- Hf1 S2 Se4 Sn2 (No. 12), free-standing 2D crystal, N = 2 layers: r2SCAN+D3(BJ) E_vac − E_CBM 5.6 eV
- Ba2 In1 P1 Pb1, (010) thin film, about 10 Å thick, orientation given in the ordered crystal's axes, with gallium in place of the outermost indium: HSEsol E_vac − E_CBM 3.1 eV
- CsBeF3 (P212121), (100) surface, 9.6 Å film: r2SCAN-L E_vac − E_CBM 0.5 eV
- NaSr3Sb2H (Immm), (010) surface, 12.2 Å film: GGA-PBEsol E_vac − E_CBM 2.4 eV
- K2SiH6 (P-3m1), (11-20) surface, 10.6 Å film: GGA-PBEsol E_vac − E_CBM 2.3 eV
- Bi1 Sb1 Se3, free-standing 2D crystal: r2SCAN+D3(BJ) (remark: doubtful) E_vac − E_CBM 4.9 eV
- LaIrSbO6 (P312), (11-20) surface, 10.6 Å film: HSEsol (remark: doubtful: this k-mesh is coarse for a metal) E_vac − E_CBM 5.3 eV
- Tl2PdClBr3 (Amm2), (010) surface, 10.1 Å film: r²SCAN E_vac − E_CBM 4.1 eV
- Hf2 S9 Se1 Sn3 (No. 8), free-standing 2D crystal, N = 2 layers: TASK E_vac − E_CBM 5.0 eV
- Cd4 Hg1 Se5 (No. 119), (100)-oriented surface, 4.3 Å thick film: HSEsol E_vac − E_CBM 3.8 eV
- In2 Mn1 O8 Te1 (No. 65), (010)-oriented surface, 10.4 Å thick film: GGA-PBEsol E_vac − E_CBM 6.7 eV
- Ag2 Ge1 S2 Te1 (No. 44), (010)-oriented surface, 17.8 Å thick film: r²SCAN E_vac − E_CBM 4.7 eV
- As1 Hg1 Sb1 Sr2 (No. 36), (100)-oriented surface, 4.6 Å thick film: sX-LDA E_vac − E_CBM 3.3 eV
- Al1 Ga2 P2 Sb1 (No. 44), (010)-oriented surface, 12.0 Å thick film: GGA-PBEsol E_vac − E_CBM 4.4 eV
- Hf1 Mg1 O3 (No. 148), (10-11)-oriented surface, 13.1 Å thick film: r2SCAN+D3(BJ) E_vac − E_CBM 2.2 eV
- Re1 Te2, neutral vacancy on the tellurium sublattice (site 3 of 4) in a sheet, periodic cell with 36 atoms: HISS (remark: doubtful) E_vac − E_CBM 3.7 eV
- AsSe2, sheet: GGA-PBEsol E_vac − E_CBM 4.1 eV
- H1 Rb1 S1 (No. 160), (11-20)-oriented surface, 12.9 Å thick film: MVS E_vac − E_CBM 0.9 eV
- As1 Cl1 Se1 (No. 156), free-standing 2D crystal, N = 2 layers: rev-vdW-DF2 (remark: doubtful) E_vac − E_CBM 4.3 eV
- F3 O1 V1, neutral vacancy on the oxygen sublattice in a sheet, periodic cell with 40 atoms: GGA-PBEsol (remark: doubtful) E_vac − E_CBM 6.3 eV
- BiNbO4 (C2/c), (010) surface, 11.2 Å film: GGA-PBEsol E_vac − E_CBM 4.7 eV
- Mo1 N3 Y1 (No. 15), (001)-oriented surface, 11.5 Å thick film: r²SCAN E_vac − E_CBM 4.1 eV
- LiC2HO2 (P-1), (010) surface, 14.1 Å film: SCAN E_vac − E_CBM 3.3 eV
- Li1 Lu1 S2 (No. 141), (001)-oriented surface, 8.1 Å thick film: N12 E_vac − E_CBM 2.8 eV
- Cd2 Mg1 S1 Se2 (No. 156), (11-20)-oriented surface, 7.8 Å thick film: GGA-PBEsol E_vac − E_CBM 4.2 eV
- CaSnO3 (R-3), (10-11) surface, 9.1 Å film: LDA E_vac − E_CBM 3.1 eV
- Ge1 O4 Sr2 (No. 70), (010)-oriented surface, 5.2 Å thick film: optB86b-vdW E_vac − E_CBM 3.0 eV
- Cd2 Hg1 S2 Se1 (No. 36), (100)-oriented surface, 12.6 Å thick film: vdW-DF3-opt2 E_vac − E_CBM 4.9 eV
- CuAsSe2 (Pna21), (100) surface, 3.8 Å film: LDA E_vac − E_CBM 4.6 eV
- Al1 Nb1 O4 (No. 13), (001)-oriented surface, 12.2 Å thick film: HSE03 E_vac − E_CBM 3.5 eV
- MgHgZn2S4 (R3m), (11-20) surface, 5.9 Å film: r²SCAN E_vac − E_CBM 3.6 eV
- Cd1 Cl1 O2 Sb1 (No. 11), (010)-oriented surface, 10.0 Å thick film: HISS+SOC E_vac − E_CBM 2.7 eV